Q: What does DFT (PBEsol) give for the (110) face of cubic PtZrGe [F-43m] (8.7 Å film)?
A: The ionization potential (IP) is 3.97 eV.

Q: What does PBE+D4 give for the (010) face of orthorhombic Al2GaAs3 [Imm2] (6.0 Å film)?
A: The ionization potential (IP) is 4.98 eV.

Task: estimate the optB86b-vdW result for neutral Se on the W site (Se(W)) in hexagonal MoWSe4 [P-6m2] (24-atom cell, from the pure elements) (remark: doubtful: it includes the strain energy of another functional's geometry).
Answer: formation energy 4.91 eV

Task: estimate the DFT (PBEsol) result for the (0001) face of rhombohedral gallium monoarsenide (GaAs) [R-3m] (6.7 Å film).
Answer: surface formation energy 0.82 J m⁻²
In experiments on GaAs (zinc-blende, F-43m), the surface energy is 0.86 J/m² ((110) face).

Q: What does DFT (r2SCAN) give for the (11-20) face of monoclinic Al3Ga2As5 [Cm] (8.0 Å film)?
A: The calculated energy band gap is 1.42 eV.

Q: What does revPBE give for the (100) face of orthorhombic disilver selenide (6.7 Å film)?
A: The CBM depth below vacuum is 4.54 eV.

Q: What does MACE-MPA-0 (machine-learned potential) give for La5Y3O8H8 [P-4m2]?
A: The VRH shear modulus G is 56.27 GPa, the polycrystalline Young's modulus (Hill) is 143.2 GPa, the highest Γ-point phonon frequency of the simulation cell is 1067 cm^-1, the enthalpy of mixing ΔH_mix from the P4/nmm end members LaOH and YOH is 24.94 meV/atom, the Poisson's ratio (Voigt–Reuss–Hill average) is 0.273 and the longitudinal sound velocity vl (polycrystalline) is 5.846 km s⁻¹.

Task: estimate the GFN1-xTB (tight binding) result for a neutral Mo vacancy in NbMoS4 [P-3m1] (36-atom cell).
Answer: average DOS within approximately ±0.4 eV of the Fermi level 0.550 states/eV per atom